First-principles data

## V_O near the a-Al2O3/β-Ga2O3(-201) interface, z = 1.1 Å into amorphous Al2O3, with z = 0 at interface 1
HISS results
remark: one site in one model; a metastable level in HSE06; a lower structure may be missing; the same calculation in HSE06 missed its lab check
E(+2/+1) − E_V(β-Ga2O3): 4.53 eV